clean NiAl(110) surface, ordered monolayer of the amine C12H27N (R-NH2 → RNH2*, R = dodecyl) | rev-vdW-DF2 (remark: this kind of calculation missed its lab check) | most favorable packing density by energy per molecule (3.46 or 4.33) 3.46 molecules/nm²
amorphous In-Zn oxide (In:Zn = 1:2), O atom (bonded to 1 In and 3 Zn; 2.50 Å from the defect) at an O vacancy (charge 0; the missing O was bonded to 5 Zn; nearest metals Zn at 1.7 Å, Zn at 1.8 Å, Zn at 2.0 Å, Zn at 2.1 Å and Zn at 2.5 Å) | DFT-r2SCAN (remark: such values missed their lab check; a learned potential made the glass; it may ionize in a larger cell) | ¹⁷O quadrupole coupling constant (C_Q) 1.79 MHz | quadrupole asymmetry parameter η 0.10
cubic Y2O3 [Ia-3], substitutional Ca impurity at the Y site neighboring a substitutional Hf impurity at the Y site, charge +1, spin 1/2, on the Y site with 6 O at a mean 2.28 Å and the Y site with 6 O at a mean 2.28 Å, about C1 symmetry, nucleus: Hf with 6 O at 2.06 to 2.21 Å, part of the defect, 5.6 Å from the atom with the most spin | r2SCAN on HSE06 geometries (remark: the isotropic part lacks core polarization) | isotropic component of the ¹⁷⁷Hf hyperfine tensor -0.21 MHz | ¹⁷⁷Hf anisotropic hyperfine parameter b (A∥ = a + 2b) 0.01 MHz
Ti_3/AlN(10-10) (clean surface), minimum-energy configuration found, non-reacted with the surface | DFT-PBEsol (remark: the same calculation in r2SCAN+rVV10 missed its lab check; the intact adatom is only metastable; its magnetic state differs between methods; the flat form isn't level) | binding energy per atom relative to isolated adatoms (positive = bound) 0.48 eV
bare Cu(111), Hf atom (bonded to 4 N, and to Cu of the surface) of intact adsorbed Hf(NEtMe)4, coverage 0.67 per nm² | PBEsol ΔSCF on r2SCAN+rVV10 geometries (remark: its lab check passed, but had no case like this; its calibration, in a metal, may not carry over; less sure for a transition metal in a compound) | Hf 4f7/2 core-level binding energy (CLBE, Fermi-level reference, aligned to one measured peak) 15.29 eV
amorphous Al3O3N, reaction Al-N + NH3 → Al-NH2 + H-N of one molecule with one Al-N bond, at one 2.04 Å bond picked as typical, with the attacked Al bonded to 4 O and 1 N, and the leaving N to 4 Al at angles of 108°, 117° and 124° to the bond | PBE0-D3(BJ) on r2SCAN+rVV10 geometries (remark: a learned potential made the glass) | theoretical Eg (Γ point, unreacted cell without the molecule) 5.47 eV
the aqueous oxidation of the Si-P bond of SiH2(OH)-PH2 (a cluster model of phosphorus-doped silicon) by H2O2 with HCl, 3 further explicit waters, etchant at 1 mol/L, its parts already together, multistep oxidation | DLPNO-CCSD(T)/CBS//B3LYP-D4 plus ωB97M-V/SMD solvation (remark: this method missed its lab check) | Gibbs free energy barrier at 25 °C (largest rise from the reactants or any preceding minimum) 87.0 kJ mol⁻¹ | log₁₀(k_TST/s⁻¹) per bond (25 °C, [preassociated etchant] = 1 M) -2.4
carbon at an interstitial site near the interface of nitrided SiO2 with the polar basal faces of 4H-SiC, 5.5 Å into the amorphous SiO2 from interface 1, the Si face, (0001), of 4H-SiC against nitrided SiO2, bonded to 1 O + 1 Si at charge +2, bonded to 1 O + 2 Si at charge -1 | DFT-HSE06 (remark: one site in one model) | total spin moment in charge state 0 0.00 μ_B | nearest-neighbour distance of the C atom (C–O), q = 0 1.215 Å | intrinsic atomic orbital charge, C atom, q = 0 -0.17 e
gaseous Pd(OH)(hfac), name: (hexafluoroacetylacetonato)(hydroxo)palladium | binary-encounter-Bethe (BEB) theory on G0W0 levels//ωB97X-D3(BJ) (remark: not checked against measurements) | total EI cross section (10 eV) 0.0324 Å² | total EI cross section (12 eV) 0.528 Å² | total EI cross section (15 eV) 1.99 Å² | total EI cross section (20 eV) 5.81 Å² | total EI cross section (30 eV) 13.4 Å² | total EI cross section (50 eV) 21.4 Å²
α-cristobalite SiO2(101) with 4.9 single silanols per nm², reaction O-H* + Si(OMe)4 + NH3 → O-Si(OMe)3* + MeOH + NH3 (first ligand exchange), 1.63 nm² cell | r2SCAN+rVV10 | product bond length r(Si–O) for the newly formed bond 1.62 Å
monoclinic HfO2 [P21/c], substitutional Si impurity at the Hf site neighboring a substitutional Y impurity at the Hf site, charge 0, spin 1/2, about C1 symmetry, nucleus: Y with 7 O at 2.14 to 2.77 Å, part of the defect, 4.58 Å from the atom with the most spin | DFT-HSE06 (remark: a lower, rearranged state exists; the isotropic part lacks core polarization) | ⁸⁹Y principal hyperfine coupling constant (smallest in magnitude) -1.99 MHz | intermediate-magnitude principal value of the ⁸⁹Y hyperfine tensor -2.04 MHz | largest-magnitude principal value of the ⁸⁹Y hyperfine tensor -4.25 MHz
(2×1)-reconstructed Si(100) surface with each dimer atom capped by a single F, etch step F2(g) → F (on a further Si) + F (on the site's neighbour Si), with the surface's P-Si and Si-Si parted (the first reaction of F2 near the Si-Si back bond of (*Si)2(*SiF)SiF; doped with P; P in place of a subsurface Si, two bonds from the site), in-plane cell area of 1.18 nm² | r2SCAN+rVV10 (remark: a state is metallic, and so sensitive to the k-mesh; for very heavy doping, and the dopant's effect is uncertain by about 0.1 eV) | zero-point energy correction to the reaction energy relative to the separated reactants 0.06 eV
W-substituted 2H-MoSe2 (P63/mmc, 4.17% of Mo replaced, N_W = 6.7×10²⁰ cm⁻³), layered bulk, periodic dopants (q = 0), undoped r2SCAN+rVV10 cell, w/o SOC | TASK on r2SCAN+rVV10 geometries (remark: not checked against measurements) | conduction-band velocity normalised to the undoped value, after correction for supercell folding, at the energy to which one electron per dopant would fill the band 1.02 | retained spectral weight (unfolded conduction band, at the level for 1 electron/dopant) 97 % | W contribution to the conduction band at the energy reached by filling it with one electron per dopant 1.7 % | fraction of the conduction band on the replaced host atom prior to doping, at the filling level for one electron per dopant 3.1 %
In-Ga-O in the amorphous phase (In:Ga at. ratio 2:1), O atom (bonded to 1 In and 2 Ga; 2.70 Å from the defect) at an O vacancy holding two H (charge 0; as two H on metals; the missing O was bonded to 2 In and 2 Ga; nearest metals In at 1.9 Å, Ga at 2.1 Å, In at 2.1 Å, Ga at 2.9 Å and Ga at 3.4 Å) | DFT-r2SCAN (remark: not checked against measurements; a learned potential made the glass; includes a lasting rearrangement of the glass; with the core hole its sign may differ) | initial-state contribution to the O 1s binding energy shift from the average over O atoms in the defect-free film -0.11 eV | initial-state O 1s core-level shift (CLS) from the same atom's binding energy in the pristine structure -0.17 eV
silyl-transfer reaction VCl4 + SiH4 → V(SiH3)Cl3 + HCl in the gas phase | PW6B95-D3(BJ)//ωB97X-D3(BJ) (remark: not checked against measurements) | heat of reaction ΔH at 298 K 103.7 kJ mol⁻¹
amorphous phase of In-Ga-Zn-O with 5:1:3 cation stoichiometry, In atom (bonded to 6 O at 2.13 to 2.49 Å), quenched structure 5, no defects | r2SCAN with semicore states (remark: such values missed their lab check, which had only other elements; a learned potential made the glass) | nuclear quadrupole interaction constant C_Q(¹¹⁵In) 141 MHz